First-principles data

Crystal	Space group	System	Functional	Remark	Result	experiment
NbTe4	P4/mcc, no. 124	under uniaxial strain of +1.5% in the [001] direction	HSE06 hybrid DFT	-	calculated energy band gap 0.0 eV	unstrained NbTe4 (P4/mcc): band gap = 0 eV (metallic, no gap)
C20H16Br4FeS8Se8	P-1, no. 2	-	rVV10	-	electronic DOS in a window of about ±0.4 eV centered on the Fermi energy 0.124 states/eV per atom; spin polarization near the Fermi level -42.02 %; highest spin moment of any atom 3.596 Bohr magnetons	-
Y2Si2O7	Fd-3m, no. 227	under uniaxial strain of +0.5% in the [110] direction	DFT (PBEsol)	-	strain energy 0.254 meV atom⁻¹; uniaxial stress (tension positive) 1.709 GPa	-
CsMnFeO6	P312	-	r2SCAN meta-GGA	-	theoretical density 4.099 g/cc; mean nearest-neighbor separation 1.950 angstrom	-
Pt2Au	Fd-3m, no. 227	-	HSE06 hybrid DFT	-	volume 17 Å³ per atom	-
LaAu2GeSb	P4/nmm, no. 129	-	DFT-LDA	-	calculated energy band gap 0.0 eV	-
PuSi2	Cmmm, no. 65	-	PET-OMat-S (machine-learned potential)	-	E_f -0.5 eV/atom	-
Mg3SnZn3O7	R3m, no. 160	-	DFT (PBEsol)	-	volume 13 Å³ per atom	-
YbPt	Pm-3m, no. 221	under biaxial strain of -1.2% in the (111) plane	AM05	-	mean magnitude of the group velocity on the Fermi surface 0.391 10⁵ m/s	-
NiSe2	Pa-3, no. 205	-	r2SCAN meta-GGA	doubtful: it includes the strain energy of another functional's geometry	E_f -0.2 eV/atom	formation enthalpy = -0.37582 eV/atom
Ni5Si2	C2/c, no. 15	in the Pd5Si2 lattice	r2SCAN meta-GGA	-	mean nearest-neighbor separation 2.335 angstrom; avg. 1NN shell distance (Ni site) 2.562 angstrom	-
ordered Mg0.25Cd0.75Te	Pm-3m, no. 221	-	rSCAN	-	E_f -0.5 eV/atom	-
BaZnHgGa2	Imm2, no. 44	-	DFT-LDA	-	electronic DOS in a window of about ±0.2 eV centered on the Fermi energy 0.386 states/eV per atom	-
ordered In0.375Ga0.625Sb0.625As0.375	Pmm2, no. 25	-	DFT (PBEsol)	-	reflectivity R(λ = 589 nm) 42.97 %; refractive index n (λ = 589 nm) 4.093; extinction coefficient at 589 nm 1.664; extinction coefficient at 193 nm 2.163	-
Al6MoO12	R-3, no. 148	-	DFT (PBEsol)	doubtful	reciprocal of the direction-averaged inverse hole effective mass 0.992 m_e	-
chalcopyrite CdSnP2	-	under biaxial strain of +2% in the (100) plane	B3PW91	-	calculated direct band gap 1.325 eV	unstrained CdSnP2 (chalcopyrite, I-42d): band gap = 1.17 eV (298 K, direct)
Al6N3As2P	Cm, no. 8	-	PET-MAD-S 1.6 (machine-learned potential)	-	Voigt–Reuss–Hill shear modulus 67.35 GPa; VRH Young's modulus 171.1 GPa; Poisson's ratio from the Hill-averaged bulk and shear moduli 0.270; estimated Vickers hardness (empirical correlation) 10.17 GPa; v_L (polycrystal) 7.836 km/s; shear sound speed (polycrystalline) 4.398 km/s	-
HfTaCN	P3m1, no. 156	-	DFT (PBEsol)	-	volume 12 Å³ per atom	-
Ti4NiRh	P4/mmm, no. 123	under biaxial strain of -1% in the (001) plane	PET-OMAD-S (machine-learned potential)	-	volume 14 Å³ per atom	-
AgIn4AlSe8	P-42m, no. 111	-	HSE03	doubtful	reciprocal of the direction-averaged inverse hole effective mass 0.996 m_e	-
SnC2N4	Pn-3m, no. 224	-	WC	doubtful	effective mass of electrons 1.40 m_e	-
Ti4TaC5	I4/m	-	PET-OMAD-S (machine-learned potential)	-	c44 141.1 GPa; Poisson's ratio from the Hill-averaged bulk and shear moduli 0.230; v_L (polycrystal) 8.255 km/s; shear sound speed (polycrystalline) 4.886 km/s; Debye temperature from elastic wave velocities 745.5 K	-
La2NiHfO6	R-3, no. 148	-	HSEsol	not the ground state	magnetic moment 0.2 Bohr magnetons per atom	-
Mn2GeI6	C2/m	-	HSE06 hybrid DFT	-	highest spin moment of any atom 4.541 Bohr magnetons	-
Nb2Al	I4/mmm, no. 139	in the Nb2In lattice	r2SCAN meta-GGA	-	electronic DOS in a window of about ±0.2 eV centered on the Fermi energy 0.927 states/eV per atom; mean magnitude of the group velocity on the Fermi surface 3.200 10⁵ m/s; Voigt–Reuss–Hill shear modulus 48.74 GPa; VRH Young's modulus 124.9 GPa; c11 150.4 GPa; c12 106.7 GPa	-
Mn5Co6Ge	Immm, no. 71	-	r2SCAN meta-GGA	-	lowest zone-center optical phonon frequency (negative if imaginary) 143.4 1/cm	-
InSe	C2/m	-	r²SCAN+D3(BJ)	doubtful: it relaxed to a cell whose proportions differ from the given one's by over 8%	effective mass of electrons 0.25 m_e	InSe (phase not stated): electron mass = 0.143 m_e
Ge3Si2C	P3m1, no. 156	under biaxial strain of +1% in the (10-10) plane	DFT (PBEsol)	-	electronic DOS in a window of about ±0.4 eV centered on the Fermi energy 0.163 states/eV per atom; strain energy 2.152 meV atom⁻¹; average in-plane normal stress (+ tensile, − compressive) 1.942 GPa	-
ordered In0.5Ga0.5P0.75Sb0.25	Cm, no. 8	-	DFT (PBEsol)	-	lattice constant a 13.76 angstrom; b 4.094 angstrom; c-axis lattice parameter 7.144 angstrom; theoretical density 4.892 g/cc; mean nearest-neighbor separation 2.470 angstrom; β (conventional cell) 99.87 °	-
RbPrCdSe3	Cmcm, no. 63	-	DFT (PBEsol)	-	E_f -1.3 eV/atom	-
TaCo2Cu	Fm-3m, no. 225	-	DFT (PBEsol)	-	electronic DOS in a window of about ±0.2 eV centered on the Fermi energy 0.351 states/eV per atom; mean magnitude of the group velocity on the Fermi surface 3.617 10⁵ m/s; Voigt–Reuss–Hill shear modulus 66.24 GPa; VRH Young's modulus 182.2 GPa; Poisson's ratio from the Hill-averaged bulk and shear moduli 0.375	-
Cu2CdO4	I41/a, no. 88	+3% (001) biaxial strain, out-of-plane dimension fixed	r2SCAN meta-GGA	-	strain energy 15.38 meV atom⁻¹; average in-plane normal stress (+ tensile, − compressive) 7.533 GPa	-